PET-OMAD-S (machine-learned potential) gives Tl substituting for Al in BaAl [R-3m] (1 in 14) a substitution energy of -0.14 eV.
SOGGA gives selenium-site bismuth (next to 2 Ta and 1 W) in S3 Se1 Ta1 W1 [P1] (1/4 substitution) (remark: doubtful: it includes the strain energy of another functional's geometry) a substitution energy of 1.44 eV.
PBEsol gives nitrogen-site phosphorus in chalcopyrite ZnSnN2 [I-42d] (1/16 substitution) a substitution energy of 0.90 eV.
PBEsol predicts that hafnium-site zirconium (site 1 of 2) in Hf2 N6 Nb3 Ta1 [P3m1] (1/8 substitution) has a substitution energy of -0.07 eV.
HSE06 gives gallium-site vanadium in rhombohedral LaGaO3 [R-3c] (1/8 substitution) (remark: doubtful: it includes the strain energy of another functional's geometry) a substitution energy of -2.28 eV.
vdW-DF3-opt1 gives Pb substituting for Al (site 2 of 3) in InAl3B2As6 [P1] (1 in 6) (remark: doubtful: it includes the strain energy of another functional's geometry) a substitution energy of 2.19 eV.
LDA predicts that nitrogen-site carbon (site 3 of 4) in As1 In6 N4 P1 [P3m1] (1/12 substitution) (remark: doubtful: it includes the strain energy of another functional's geometry) has a substitution energy of 2.83 eV.
optB88-vdW predicts that aluminum-site lead in Al3 Cu1 Si2 Zr3 [P31m] (1/9 substitution) (remark: doubtful: it includes the strain energy of another functional's geometry) has a substitution energy of 2.67 eV.
MACE-MPA-0 (machine-learned potential) gives sulfur-site iodine in Nb1 S1 [P-3m1] (1/18 substitution) a substitution energy of 2.92 eV.
optPBE-vdW predicts that oxygen-site phosphorus (site 1 of 3) in a sheet of As1 O2 (1/16 substitution) (remark: doubtful: it includes the strain energy of another functional's geometry) has a substitution energy of 3.25 eV.
r2SCAN predicts that Al substituting for Si (site 3 of 6) in GeSi3 [P3m1] (1 in 24) has a substitution energy of 0.78 eV.
r2SCAN gives iron-site rhodium in Fe2 Rb1 Te3 [C2221] (1/8 substitution) (remark: doubtful: the cells may differ in a second way, such as a distortion that only some of them made, so their differences needn't come from the stated change) a substitution energy of 0.03 eV.
r2SCAN+rVV10 gives silver-site platinum in Ag1 Ge1 O5 Ta1 [C2/c] (1/4 substitution) (remark: doubtful: it includes the strain energy of another functional's geometry) a substitution energy of 2.85 eV.
r2SCAN+D3(BJ)-ATM predicts that oxygen-site fluorine (5-fold site) in O6 Sr2 Te1 Zn1 [C2/m] (1/24 substitution) has a substitution energy of 0.01 eV.
HSE06 predicts that hafnium-site gold in Hf1 Se3 [P21/m] (1/8 substitution) (remark: doubtful: it includes the strain energy of another functional's geometry) has a substitution energy of 6.27 eV.
r2SCAN predicts that Ag substituting for Pt (next to 4 Mg and 8 Pt) in MgPt6Bi [P4/mmm] (1 in 24) has a substitution energy of 0.58 eV.